DFT results

Compound; System; Functional; Remark; O 1s binding energy shift without final-state effects, relative to the O average in the defect-free film [eV]; Initial-state O 1s core-level shift (CLS) from the same atom's binding energy in the pristine structure [eV]
amorphous phase of InGaZnO4 (3 K/ps quench); "O atom (bonded to 1 In, 1 Ga and 1 Zn; 3.27 Å from the defect) (the higher in shift of 2 such) at an O vacancy (charge 0; the missing O was bonded to 1 In, 1 Ga and 2 Zn; nearest metals Zn at 1.4 Å, Zn at 1.7 Å, In at 2.3 Å, Ga at 2.7 Å and Ga at 3.1 Å)"; DFT (r2SCAN); "not checked against measurements; a learned potential made the glass; includes a lasting rearrangement of the glass; with the core hole its sign may differ"; -0.43; -0.14